DFT results

NiCu (Cm, #8); r²SCAN; plasma energy 3.87 eV; rms electron group velocity at EF 2.80 ×10⁵ m/s; figure of merit ρ0λ 10.5 ×10⁻¹⁶ Ω m²; smallest principal plasma frequency 2.97 eV; max. plasma freq. 4.82 eV; ρ × λ (best axis) 6.93 ×10⁻¹⁶ Ω m²
SrNbIr2Al (I-4m2, #119); r²SCAN; plasma energy 3.18 eV; rms electron group velocity at EF 3.16 ×10⁵ m/s; figure of merit ρ0λ 16.7 ×10⁻¹⁶ Ω m²; smallest principal plasma frequency 3.09 eV; max. plasma freq. 3.23 eV; ρ × λ (best axis) 16.7 ×10⁻¹⁶ Ω m²
RbCoOsP2 (I-4m2, #119); r²SCAN; plasma energy 2.61 eV; rms electron group velocity at EF 4.11 ×10⁵ m/s; figure of merit ρ0λ 31.1 ×10⁻¹⁶ Ω m²; smallest principal plasma frequency 0.86 eV; max. plasma freq. 3.14 eV; ρ × λ (best axis) 21.8 ×10⁻¹⁶ Ω m²
La3Si2O (C2/c); r²SCAN; plasma energy 1.84 eV; rms electron group velocity at EF 2.47 ×10⁵ m/s; figure of merit ρ0λ 37.9 ×10⁻¹⁶ Ω m²; smallest principal plasma frequency 1.39 eV; max. plasma freq. 2.05 eV; ρ × λ (best axis) 31.1 ×10⁻¹⁶ Ω m²
Tl2RhF8 (C2/m, #12); r²SCAN; plasma energy 1.87 eV; rms electron group velocity at EF 2.91 ×10⁵ m/s; figure of merit ρ0λ 43.9 ×10⁻¹⁶ Ω m²; smallest principal plasma frequency 1.55 eV; max. plasma freq. 2.36 eV; ρ × λ (best axis) 30.3 ×10⁻¹⁶ Ω m²
Fe2CoZn (P4/mmm, #123); r²SCAN; plasma energy 5.02 eV; rms electron group velocity at EF 5.19 ×10⁵ m/s; figure of merit ρ0λ 11.7 ×10⁻¹⁶ Ω m²; smallest principal plasma frequency 4.72 eV; max. plasma freq. 5.16 eV; ρ × λ (best axis) 10.3 ×10⁻¹⁶ Ω m²
Pd3SbAs (C2/m, #12); r²SCAN; plasma energy 3.69 eV; rms electron group velocity at EF 5.40 ×10⁵ m/s; figure of merit ρ0λ 21.1 ×10⁻¹⁶ Ω m²; smallest principal plasma frequency 3.07 eV; max. plasma freq. 4.13 eV; ρ × λ (best axis) 17.3 ×10⁻¹⁶ Ω m²
Hf3NbC2As2 (P3m1, #156); r²SCAN; plasma energy 3.37 eV; rms electron group velocity at EF 3.93 ×10⁵ m/s; figure of merit ρ0λ 18.0 ×10⁻¹⁶ Ω m²; smallest principal plasma frequency 2.76 eV; max. plasma freq. 3.64 eV; ρ × λ (best axis) 15.6 ×10⁻¹⁶ Ω m²
CrReO4 (C2/m, #12); r2SCAN+U; plasma energy 0.47 eV; rms electron group velocity at EF 1.11 ×10⁵ m/s; figure of merit ρ0λ 258 ×10⁻¹⁶ Ω m²; smallest principal plasma frequency 0.42 eV; max. plasma freq. 0.54 eV; ρ × λ (best axis) 205 ×10⁻¹⁶ Ω m²
Ca2Pd3Ge2 (Pmma, #51); r²SCAN; plasma energy 3.13 eV; rms electron group velocity at EF 4.27 ×10⁵ m/s; figure of merit ρ0λ 23.1 ×10⁻¹⁶ Ω m²; smallest principal plasma frequency 1.58 eV; max. plasma freq. 4.35 eV; ρ × λ (best axis) 13.5 ×10⁻¹⁶ Ω m²
CaPdAl3 (P21/m, #11); r²SCAN; plasma energy 4.81 eV; rms electron group velocity at EF 6.26 ×10⁵ m/s; figure of merit ρ0λ 14.6 ×10⁻¹⁶ Ω m²; smallest principal plasma frequency 3.64 eV; max. plasma freq. 5.96 eV; ρ × λ (best axis) 10.3 ×10⁻¹⁶ Ω m²
Mg4Ag5Au (C2/m, #12); r²SCAN; plasma energy 7.51 eV; rms electron group velocity at EF 11.7 ×10⁵ m/s; figure of merit ρ0λ 10.7 ×10⁻¹⁶ Ω m²; smallest principal plasma frequency 7.25 eV; max. plasma freq. 7.85 eV; ρ × λ (best axis) 9.99 ×10⁻¹⁶ Ω m²
NiCu5Zn2 (Pbam, #55); r²SCAN; plasma energy 5.88 eV; rms electron group velocity at EF 6.47 ×10⁵ m/s; figure of merit ρ0λ 9.81 ×10⁻¹⁶ Ω m²; smallest principal plasma frequency 5.33 eV; max. plasma freq. 6.46 eV; ρ × λ (best axis) 8.65 ×10⁻¹⁶ Ω m²
Zr2Ti2Co (C2/m, #12); r²SCAN; plasma energy 2.63 eV; rms electron group velocity at EF 1.96 ×10⁵ m/s; figure of merit ρ0λ 15.1 ×10⁻¹⁶ Ω m²; smallest principal plasma frequency 1.73 eV; max. plasma freq. 3.60 eV; ρ × λ (best axis) 8.72 ×10⁻¹⁶ Ω m²
TaW3 (P4/mmm, #123); r²SCAN; plasma energy 6.64 eV; rms electron group velocity at EF 9.10 ×10⁵ m/s; figure of merit ρ0λ 11.1 ×10⁻¹⁶ Ω m²; smallest principal plasma frequency 6.54 eV; max. plasma freq. 6.81 eV; ρ × λ (best axis) 10.6 ×10⁻¹⁶ Ω m²
KZr2Te6 (Amm2, #38); r2SCAN+rVV10; plasma energy 4.03 eV; rms electron group velocity at EF 12.0 ×10⁵ m/s; figure of merit ρ0λ 41.0 ×10⁻¹⁶ Ω m²; smallest principal plasma frequency 0.40 eV; max. plasma freq. 6.89 eV; ρ × λ (best axis) 14.9 ×10⁻¹⁶ Ω m²
CaIrZn2 (Cmcm, #63); r²SCAN; plasma energy 4.14 eV; rms electron group velocity at EF 5.13 ×10⁵ m/s; figure of merit ρ0λ 16.7 ×10⁻¹⁶ Ω m²; smallest principal plasma frequency 3.21 eV; max. plasma freq. 4.69 eV; ρ × λ (best axis) 14.6 ×10⁻¹⁶ Ω m²
W2IrPt (Pmm2); r²SCAN; plasma energy 5.47 eV; rms electron group velocity at EF 6.21 ×10⁵ m/s; figure of merit ρ0λ 10.5 ×10⁻¹⁶ Ω m²; smallest principal plasma frequency 4.03 eV; max. plasma freq. 6.48 eV; ρ × λ (best axis) 7.91 ×10⁻¹⁶ Ω m²
MgNiIr (Imma); r²SCAN; plasma energy 4.24 eV; rms electron group velocity at EF 3.82 ×10⁵ m/s; figure of merit ρ0λ 11.9 ×10⁻¹⁶ Ω m²; smallest principal plasma frequency 3.63 eV; max. plasma freq. 5.11 eV; ρ × λ (best axis) 9.13 ×10⁻¹⁶ Ω m²
Hf2BSb (P63/mmc, #194); r²SCAN; plasma energy 4.72 eV; rms electron group velocity at EF 6.00 ×10⁵ m/s; figure of merit ρ0λ 14.0 ×10⁻¹⁶ Ω m²; smallest principal plasma frequency 4.69 eV; max. plasma freq. 4.78 eV; ρ × λ (best axis) 11.8 ×10⁻¹⁶ Ω m²
Nb2RhPd (P4/mmm, #123); r²SCAN; plasma energy 6.40 eV; rms electron group velocity at EF 5.35 ×10⁵ m/s; figure of merit ρ0λ 6.80 ×10⁻¹⁶ Ω m²; smallest principal plasma frequency 6.07 eV; max. plasma freq. 6.56 eV; ρ × λ (best axis) 6.49 ×10⁻¹⁶ Ω m²
MnFe6P4 (P-6m2, #187); r²SCAN; plasma energy 3.11 eV; rms electron group velocity at EF 2.94 ×10⁵ m/s; figure of merit ρ0λ 18.3 ×10⁻¹⁶ Ω m²; smallest principal plasma frequency 2.67 eV; max. plasma freq. 3.84 eV; ρ × λ (best axis) 12.0 ×10⁻¹⁶ Ω m²
LaNi9Si3 (C2/m); r²SCAN; plasma energy 2.55 eV; rms electron group velocity at EF 2.25 ×10⁵ m/s; figure of merit ρ0λ 19.1 ×10⁻¹⁶ Ω m²; smallest principal plasma frequency 2.25 eV; max. plasma freq. 2.70 eV; ρ × λ (best axis) 16.5 ×10⁻¹⁶ Ω m²
PtCuZn3 (C2/c, #15); r²SCAN; plasma energy 6.84 eV; rms electron group velocity at EF 9.16 ×10⁵ m/s; figure of merit ρ0λ 10.4 ×10⁻¹⁶ Ω m²; smallest principal plasma frequency 6.24 eV; max. plasma freq. 7.56 eV; ρ × λ (best axis) 8.65 ×10⁻¹⁶ Ω m²